We ran DD-RSH-CAM on Ag on Mg's site in Mg3CdTe4 [P-43m] (an ordered alloy) (remark: this method missed its lab check) and found that its most positive stable charge state is 1 e and its lowest thermodynamically stable charge state is -1 e.
When interstitial Mn in magnesium aluminium oxide spinel is calculated with HSE06 (remark: a lower state may be missing; this method missed its lab check), the most positive stable charge state is 4 e and the lowest thermodynamically stable charge state is 0.00 e.
We ran DD-RSH-CAM on interstitial Fe in Si2CN4 [Aea2] (remark: a lower state may be missing; a charge may not be stable; the carriers may be the host's own; a further charge may be stable; this method missed its lab check) and found that its most positive stable charge state is 3 e and its lowest thermodynamically stable charge state is -4 e.
We ran DD-RSH-CAM on Ba on B's site in zinc-blende BP [F-43m] (remark: a charge may not be stable; a further charge may be stable; this method missed its lab check) and found that its most positive stable charge state is 1 e.
We ran DD-RSH-CAM on interstitial Ar in In4AsP3 [P-43m] (an ordered alloy) (remark: the carriers may be the host's own; a lower state may be missing; this method missed its lab check) and found that its most positive stable charge state is 2 e and its lowest thermodynamically stable charge state is 0.00 e.
We ran r2SCAN+rVV10 with HSE06 band edges on Cd-site Er in hexagonal cadmium(II) selenide (remark: a further charge may be stable; this method missed its lab check) and found that its most positive stable charge state is 1 e and its lowest thermodynamically stable charge state is 0.00 e.
When interstitial Si in rhombohedral Bi2Te3 [R-3m] is calculated with DD-RSH-CAM (remark: a lower state may be missing; a charge may not be stable; this method missed its lab check), the most positive stable charge state is 4 e.
We ran dielectric-dependent range-separated hybrid r2SCAN on a single chlorine adatom on a free-standing 2H-WS2 monolayer compressed biaxially by 2% and found that its maximum stable charge state is 1 e and its minimum stable charge state is -1 e.
When Li on Si's site in ZrSiO4 [I41/amd] is calculated with DD-RSH-CAM (remark: the carriers may be the host's own; a charge may not be stable), the most positive stable charge state is 3 e.
When Sr-site Gd in Aurivillius-phase strontium bismuth tantalum oxide [Cmc2_1] is calculated with HSE06 (remark: a further charge may be stable; this method missed its lab check), the most positive stable charge state is 1 e and the lowest thermodynamically stable charge state is 0.00 e.
When In-site Pt in InAl3As4 [P-43m] (an ordered alloy) is calculated with r2SCAN with HSE06 band edges (remark: a charge may not be stable), the most positive stable charge state is 2 e and the lowest thermodynamically stable charge state is -3 e.
We ran HSE06 on Al-site vanadium in YAG (yttrium aluminium garnet) (on the 16a site with 6 O neighbours at a mean 1.92 Å) (remark: this method missed its lab check) and found that its most positive stable charge state is 2 e and its lowest thermodynamically stable charge state is -1 e.